According to PET-OMat-S (machine-learned potential), a Nb atom occupying a Ta lattice site (Nb_Ta) in TaNi3 (#223) (1/8 substitution) has a substitution energy of 0.3 eV.